Computed values

## InAl4Sb5 in Imm2, -1.5% biaxial strain in the (001) plane
GGA-PBEsol results
remark: without LO-TO splitting
top zone-centre optical mode: 324 1/cm

## MgCdZn2S4 in R3m, -3.6% [11-20] uniaxial strain
LDA results
strain energy per atom: 5.840 meV per atom
uniaxial stress (+ tensile, − compressive): -2.539 GPa

## In4AuSb5 in Imm2, in the In4GaSb5 lattice
r²SCAN results
average DOS within approximately ±0.2 eV of the Fermi level: 0.481 states/eV per atom

## Ru4Zr3Ge in Im-3m
rev-vdW-DF2 results
average DOS within approximately ±0.4 eV of the Fermi level: 0.244 states/eV per atom
ΔE_mix vs. Pm-3m RuGe and Pm-3m RuZr: -63.90 meV per atom

## Ba4TeSe3 in R-3m
GGA-PBEsol results
calculated direct band gap: 1.816 eV

## IrIn6 in P4/mmm, +3% biaxial strain parallel to (110), zero out-of-plane strain
r²SCAN results
average DOS within approximately ±0.2 eV of the Fermi level: 0.478 states/eV per atom
mean in-plane normal stress in the tension-positive convention: 3.065 GPa

## TiMnRhPb in F-43m
r²SCAN results
average DOS within approximately ±0.2 eV of the Fermi level: 0.159 states/eV per atom
average electron speed at the Fermi level: 1.698 10⁵ m/s

## PbCd5Te6 in R3
optPBE-vdW results
enthalpy of formation: -0.38 eV/atom